First-principles data

formula; symmetry; system; functional; intraband plasma energy ħω_p [eV]
trigonal ScNb₃S₅ (scandium niobium sulfide); P3m1, no. 156; -; r2SCAN, from the optical spectrum; 3.28
Pd7Be; R32; wavelength: 633, thickness: 10; r2SCAN, from the optical spectrum; 2.38
cubic Zr₇ZnP₈ (zirconium zinc phosphide); Fm3̄m, no. 225; -; r2SCAN, from the optical spectrum; 4.66
tetragonal Na₂Li₃Hg₂Bi₅ intermetallic; I4mm, no. 107; -; r2SCAN+rVV10, from the optical spectrum; 6.82
CaCu5-type SrCu₅; -; -; r2SCAN, from the optical spectrum; 5.82
tetragonal Ti₂Cu₂In intermetallic; P4/mbm, no. 127; wavelength: 300, thickness: 10; r2SCAN, from the optical spectrum; 2.24
tetragonal YRu₂P₂ (yttrium ruthenium phosphide); I4/mmm, no. 139; wavelength: 633, thickness: 10; PBEsol, from the optical spectrum; 4.36
rhombohedral BaCu₄As₂ (barium copper arsenide); R3̄m, no. 166; -; r2SCAN, from the optical spectrum; 2.90
tetragonal CaPtZn₂Ge (calcium platinum zinc germanide); I4mm, no. 107; -; r2SCAN, from the optical spectrum; 5.64
tetragonal Lu₅PtTe₄ (lutetium platinum telluride); I4/m, no. 87; -; r2SCAN+rVV10, from the optical spectrum; 1.91
tetragonal NaAcBi₂Te (sodium actinium bismuth telluride); P4/nmm, no. 129; -; r2SCAN, from the optical spectrum; 5.50
tetragonal LuNi₂Si₂ (lutetium nickel silicide); I4/mmm, no. 139; -; r2SCAN, from the optical spectrum; 5.22
LiTi2B2H2; R-3m; wavelength: 633, thickness: 10; PBEsol, from the optical spectrum; 3.48
KBa2Cu3P3; P-6m2; wavelength: 633, thickness: 10; PBEsol, from the optical spectrum; 2.92
cubic LiCuAl₂ intermetallic; Fm3̄m, no. 225; -; r2SCAN, from the optical spectrum; 5.82
tetragonal LiMgCd₂ intermetallic; I4/mmm, no. 139; wavelength: 250, thickness: 10; PBE, from the optical spectrum; 7.41
trigonal MgZr₂CF₄; P3̄m1, no. 164; wavelength: 1550, thickness: 10; PBEsol, from the optical spectrum; 3.61
RuOsO2Br4; C2/m; -; r2SCAN, from the optical spectrum; 4.11
orthorhombic Ca₃Pd intermetallic; Cmcm, no. 63; -; r2SCAN, from the optical spectrum; 2.87
tetragonal Mg₆Pd intermetallic; I4/mmm, no. 139; wavelength: 532, thickness: 10; PBE, from the optical spectrum; 7.08
orthorhombic BaZr₂SbTe₅; Imm2, no. 44; -; r2SCAN+rVV10, from the optical spectrum; 3.81
hexagonal CaHf₂N₃ (calcium hafnium nitride); P6₃/mmc, no. 194; wavelength: 633, thickness: 10; PBEsol, from the optical spectrum; 4.54
orthorhombic AuGe₂SbTe₄; Cmmm, no. 65; -; r2SCAN+rVV10, from the optical spectrum; 3.82
rhombohedral CaMgP₂ (calcium magnesium phosphide); R3̄m, no. 166; -; r2SCAN, from the optical spectrum; 3.57
orthorhombic YRh₃Si₂ (yttrium rhodium silicide); Imma, no. 74; -; r2SCAN+rVV10, from the optical spectrum; 2.76
rhombohedral Nb₂Ga₇C (niobium gallium carbide); R3̄m, no. 166; wavelength: 532, thickness: 10; PBEsol, from the optical spectrum; 6.18
hexagonal Hg₄Nb₃S₆ (mercury niobium sulfide); P6̄2m, no. 189; -; r2SCAN+rVV10, from the optical spectrum; 2.87
NiPdSb2; P-3m1; -; r2SCAN, from the optical spectrum; 5.84
hexagonal K₂Cu₃Se₃ (potassium copper selenide); P6̄2m, no. 189; wavelength: 633, thickness: 10; r2SCAN, from the optical spectrum; 2.86
hexagonal PdVS₂ (palladium vanadium sulfide); P6₃/mmc, no. 194; -; r2SCAN, from the optical spectrum; 3.03
beta-LiPb; Pm-3m; -; r2SCAN+rVV10, from the optical spectrum; 9.67
tetragonal SrPt₂Ge₂ (strontium platinum germanide); P4/nmm, no. 129; -; r2SCAN, from the optical spectrum; 4.88